Simulation summary

amorphous SiO2 with 4.1 OH per 100 Å² of surface, reaction C4H12NSi* + NH3 → C4H14N2Si + H* at a full inhibitor layer of bis(dimethylamino)dimethylsilane (bound by SiMe2(NMe2)2 + H* → SiC4H12N* + C2H7N; 2.1 per nm²), 1.45 nm² periodic slab, gas held at 10 Pa by transition-state theory on r²SCAN+rVV10 (remark: this method missed its lab check on layers' densities and losses; one patch of a glass that a learned potential made; the slab has a lower form) → Arrhenius activation energy of the reaction from the adsorbed state (250 °C) 1.19 eV, log10 of the prefactor of the reaction from the adsorbed state in s⁻¹ (250 °C) 11.0, log10 of the rate constant of the reaction from the adsorbed state in s⁻¹ (250 °C) -0.5, log10 of the reverse rate constant in s⁻¹ (250 °C) 4.9, Arrhenius activation energy of desorption of the gaseous product (250 °C) 0.97 eV, log10 of the prefactor of desorption of the gaseous product in s⁻¹ (250 °C) 18.7
bare Mo(110) surface, reaction Ru(EtCp)(NC4H4) → C11H12NRu* + H* (by C-H scission; Ru(EtCp)(NC4H4) = (ethylcyclopentadienyl)(pyrrolyl)ruthenium), 1.12 nm² periodic slab, gas held at 10 Pa by transition-state theory on optB88-vdW//r²SCAN+rVV10 (remark: r2SCAN+rVV10 missed its lab check on sticking probabilities; the adsorbed molecule has a nearly broken bond; with estimated vibrations) → Arrhenius activation energy of the reaction from the adsorbed state (250 °C) 0.58 eV, log10 of the rate constant of the reaction from the adsorbed state in s⁻¹ (250 °C) 6.8